First-principles data

At the r²SCAN+rVV10 level, ErPSe4 (space group P-1, #2) shows a m_e* of 0.73 m₀.
According to DFT-r2SCAN, LaRu2RhB2 (space group Cmmm, #65) has a NN Ru–B separation of 2.19 Å, a NN Rh–B separation of 2.24 Å and a nearest-neighbour La–La distance of 3.01 Å.
At the DFT-r2SCAN level, V6InGe (space group Pm-3, #200) shows an unscreened Drude ħω_p of 1.84 eV, an energy of the lowest plasmon mode of 18.50 eV, a solar absorptance at zero transmittance of 43 %, a luminous transmittance of a 10 nm thick film of 16 % and an average interband ε₂ between 800 and 2500 nm of 42.
According to r²SCAN+rVV10, K4Na2AsP (space group P-6m2) has a m_e* of 0.18 m₀.
According to r²SCAN+rVV10, K3CdIn3Br8 (space group R-3m, #166) has an E_above_hull of 59 meV atom⁻¹, a cohesive energy of the solid of 2.84 eV per atom and a calculated density of 3.66 g cm⁻³.
At the DFT-r2SCAN level, LaOF (space group Pnma) shows an E_above_hull of 16 meV atom⁻¹, a cohesive energy of the solid of 6.69 eV per atom and a calculated density of 6.07 g cm⁻³. Measurements on LaOF (CaF2 type, Fm-3m) find a density of 6 g/cm³ (X-ray density from lattice constants, X-ray diffraction).
At the DFT-r2SCAN level, Ti4PSe5 (space group C2/m) shows a mean Bader atomic volume of titanium of 9.8 Å3, a mean Bader atomic volume of phosphorus of 21.8 Å3 and a mean Bader atomic volume of selenium of 27.6 Å3.
At the DFT-r2SCAN level, Ti8NbMo2 (space group C2/m) shows an incompressibility of 124 GPa.